First-principles data

PBEsol gives CsRb2InCl4 (space group P2/m) a shear modulus (VRH average) of 7.45 GPa, a polycrystalline Young's modulus (Hill) of 19.59 GPa, a maximum phonon frequency at Γ (simulation cell) of 149.9 cm⁻¹, a polycrystalline Poisson's ratio ν (Hill average) of 0.315, a polycrystalline longitudinal elastic wave velocity v_l of 2.897 km s⁻¹ and a polycrystalline shear wave velocity of 1.507 km s⁻¹.
PET-MAD-S 1.6 (machine-learned potential) predicts that SrPt3Ga2 (space group P6/mmm) has a shear modulus (VRH average) of 69.02 GPa, a polycrystalline Young's modulus (Hill) of 175.8 GPa, an elastic constant C11 of 213.7 GPa, an elastic constant C12 of 74.06 GPa, an elastic constant C13 of 82.22 GPa and an elastic constant C33 of 268.1 GPa.
PBEsol predicts that GaAl3B2As6 (space group P3m1) has a shear modulus (VRH average) of 48.25 GPa, a polycrystalline Young's modulus (Hill) of 121.3 GPa, an elastic constant C11 of 147.1 GPa, an elastic constant C12 of 46.87 GPa and an elastic constant C13 of 43.02 GPa.
SevenNet-0 (machine-learned potential) predicts that Ti2TaMo3 (space group P2/m) has a shear modulus (VRH average) of 33.73 GPa, a polycrystalline Young's modulus (Hill) of 95.54 GPa, a polycrystalline Poisson's ratio ν (Hill average) of 0.416, a polycrystalline longitudinal elastic wave velocity v_l of 4.965 km s⁻¹, a polycrystalline shear wave velocity of 1.881 km s⁻¹ and a Debye characteristic temperature from elastic data of 250.1 K.
PET-OMat-S (machine-learned potential) predicts that Ti3Cu3SiGe2 (space group P-62m) has a shear modulus (VRH average) of 67.24 GPa, a polycrystalline Young's modulus (Hill) of 172.4 GPa, an elastic constant C11 of 205.0 GPa, an elastic constant C12 of 80.43 GPa, an elastic constant C13 of 108.5 GPa and an elastic constant C33 of 179.4 GPa.
BEEF-vdW gives Cd2ZnS2Te (space group P3m1) a shear modulus (VRH average) of 15.72 GPa, a polycrystalline Young's modulus (Hill) of 42.13 GPa, an elastic constant C11 of 64.44 GPa, an elastic constant C12 of 31.59 GPa, an elastic constant C13 of 30.18 GPa and an elastic constant C33 of 83.55 GPa.
SevenNet-0 (machine-learned potential) predicts that Ga2Al2P3Bi (space group P3m1) has a shear modulus (VRH average) of 20.15 GPa, a polycrystalline Young's modulus (Hill) of 54.54 GPa, an elastic constant C11 of 88.04 GPa, an elastic constant C12 of 45.37 GPa, an elastic constant C13 of 44.76 GPa and an elastic constant C33 of 114.7 GPa.
PBEsol predicts that LaAlSe2 (space group P2_1) has a shear modulus (VRH average) of 38.25 GPa, a polycrystalline Young's modulus (Hill) of 92.76 GPa, a polycrystalline Poisson's ratio ν (Hill average) of 0.212, a polycrystalline longitudinal elastic wave velocity v_l of 4.308 km s⁻¹ and a polycrystalline shear wave velocity of 2.603 km s⁻¹.
PET-OMAD-S (machine-learned potential) gives In3BP4 (space group P-4m2) a shear modulus (VRH average) of 36.19 GPa, a polycrystalline Young's modulus (Hill) of 94.06 GPa, an elastic constant C11 of 127.6 GPa, an elastic constant C12 of 39.77 GPa, an elastic constant C13 of 60.10 GPa and an elastic constant C33 of 131.7 GPa.
MACE-MPA-0 (machine-learned potential) predicts that Ba2Rh2Si3Ge3 (space group C2) has a shear modulus (VRH average) of 38.90 GPa, a polycrystalline Young's modulus (Hill) of 101.2 GPa, a maximum phonon frequency at Γ (simulation cell) of 323.1 cm⁻¹, a mixing energy relative to BaRhGe3 and BaRhSi3 in the I4mm structure of -1.437 meV atom⁻¹, a polycrystalline Poisson's ratio ν (Hill average) of 0.300 and a polycrystalline longitudinal elastic wave velocity v_l of 4.681 km s⁻¹.
PBEsol predicts that ZnTiTeO6 (space group P312) has a shear modulus (VRH average) of 50.65 GPa, a polycrystalline Young's modulus (Hill) of 135.3 GPa, an elastic constant C11 of 276.2 GPa, an elastic constant C12 of 145.0 GPa and an elastic constant C13 of 73.48 GPa.
MACE-MPA-0 (machine-learned potential) predicts that ZrVNiSi3 (space group Amm2) has a shear modulus (VRH average) of 64.33 GPa, a polycrystalline Young's modulus (Hill) of 166.1 GPa, a polycrystalline Poisson's ratio ν (Hill average) of 0.291, a polycrystalline longitudinal elastic wave velocity v_l of 6.300 km s⁻¹, a polycrystalline shear wave velocity of 3.422 km s⁻¹ and a Debye characteristic temperature from elastic data of 467.6 K.
PET-OMAD-S (machine-learned potential) predicts that PdPt3Al8 (space group Pm-3m) has a shear modulus (VRH average) of 45.81 GPa, a polycrystalline Young's modulus (Hill) of 123.0 GPa, a maximum phonon frequency at Γ (simulation cell) of 331.6 cm⁻¹, a mixing energy relative to PdAl2 and PtAl2 in the Fm-3m structure of 1.542 meV atom⁻¹, a polycrystalline Poisson's ratio ν (Hill average) of 0.343 and a polycrystalline longitudinal elastic wave velocity v_l of 5.100 km s⁻¹.
PET-MAD-S 1.6 (machine-learned potential) predicts that CaSn2Te3 (space group P-3m1) has a shear modulus (VRH average) of 23.12 GPa, a polycrystalline Young's modulus (Hill) of 57.90 GPa, an elastic constant C11 of 66.79 GPa, an elastic constant C12 of 19.10 GPa, an elastic constant C13 of 29.91 GPa and an elastic constant C33 of 58.90 GPa.
MACE-MPA-0 (machine-learned potential) predicts that Y2InTaO7 (space group Ama2) has a shear modulus (VRH average) of 50.49 GPa, a polycrystalline Young's modulus (Hill) of 134.2 GPa, a polycrystalline Poisson's ratio ν (Hill average) of 0.329, a polycrystalline longitudinal elastic wave velocity v_l of 5.485 km s⁻¹, a polycrystalline shear wave velocity of 2.767 km s⁻¹ and a Debye characteristic temperature from elastic data of 388.8 K.
PET-MAD-S 1.6 (machine-learned potential) gives Rb2Zn2H4ClF (space group I4/mmm) a shear modulus (VRH average) of 23.24 GPa, a polycrystalline Young's modulus (Hill) of 59.75 GPa, an elastic constant C11 of 136.9 GPa, an elastic constant C12 of -1.90 GPa, an elastic constant C13 of 23.75 GPa and an elastic constant C33 of 65.13 GPa.
PET-OMAD-S (machine-learned potential) predicts that Li3Bi (space group Immm) has a shear modulus (VRH average) of 19.17 GPa, a polycrystalline Young's modulus (Hill) of 46.72 GPa, a maximum phonon frequency at Γ (simulation cell) of 373.2 cm⁻¹, a polycrystalline Poisson's ratio ν (Hill average) of 0.219, a polycrystalline longitudinal elastic wave velocity v_l of 3.203 km s⁻¹ and a polycrystalline shear wave velocity of 1.922 km s⁻¹.
PET-OMat-S (machine-learned potential) gives Al5N2P3 (space group R3m) a shear modulus (VRH average) of 51.64 GPa, a polycrystalline Young's modulus (Hill) of 132.2 GPa, an elastic constant C11 of 163.2 GPa, an elastic constant C12 of 55.49 GPa, an elastic constant C13 of 59.97 GPa and an elastic constant C33 of 241.1 GPa.
MACE-MPA-0 (machine-learned potential) predicts that BaSr3Pt4Ni4 (space group Pmm2) has a shear modulus (VRH average) of 37.62 GPa, a polycrystalline Young's modulus (Hill) of 98.80 GPa, a maximum phonon frequency at Γ (simulation cell) of 173.7 cm⁻¹, a mixing energy relative to SrPtNi and BaPtNi in the Imma structure of 9.955 meV atom⁻¹, a polycrystalline Poisson's ratio ν (Hill average) of 0.313 and a polycrystalline longitudinal elastic wave velocity v_l of 3.679 km s⁻¹.
SevenNet-0 (machine-learned potential) gives Mn2Ga2Ge (space group P-3m1) a shear modulus (VRH average) of 20.76 GPa, a polycrystalline Young's modulus (Hill) of 57.62 GPa, an elastic constant C11 of 120.3 GPa, an elastic constant C12 of 77.11 GPa, an elastic constant C13 of 55.90 GPa and an elastic constant C33 of 149.9 GPa.
rVV10 gives ZrTi3S8 (space group R-3m) a shear modulus (VRH average) of 16.62 GPa, a polycrystalline Young's modulus (Hill) of 43.71 GPa, an elastic constant C11 of 131.2 GPa, an elastic constant C12 of 28.85 GPa, an elastic constant C13 of 12.26 GPa and an elastic constant C33 of 42.19 GPa.
PBEsol gives Cu2HgSiSe3S (space group Cm) a shear modulus (VRH average) of 26.23 GPa, a polycrystalline Young's modulus (Hill) of 70.22 GPa, a maximum phonon frequency at Γ (simulation cell) of 454.3 cm⁻¹, a mixing energy relative to Cu2HgSiS4 and Cu2HgSiSe4 in the I-42m structure of 2.722 meV atom⁻¹, a polycrystalline Poisson's ratio ν (Hill average) of 0.338 and a polycrystalline longitudinal elastic wave velocity v_l of 4.186 km s⁻¹.
PET-MAD-S 1.6 (machine-learned potential) gives Nb6CN5 (space group Amm2) a shear modulus (VRH average) of 156.2 GPa, a polycrystalline Young's modulus (Hill) of 389.7 GPa, a polycrystalline Poisson's ratio ν (Hill average) of 0.248, a polycrystalline longitudinal elastic wave velocity v_l of 7.828 km s⁻¹, a polycrystalline shear wave velocity of 4.533 km s⁻¹ and a Debye characteristic temperature from elastic data of 660.9 K.
PET-OMAD-S (machine-learned potential) predicts that TlSe-type KInS2 (space group I4/mcm) has a shear modulus (VRH average) of 13.58 GPa, a polycrystalline Young's modulus (Hill) of 34.49 GPa, an elastic constant C11 of 44.51 GPa, an elastic constant C12 of 10.26 GPa, an elastic constant C13 of 8.13 GPa and an elastic constant C33 of 93.11 GPa.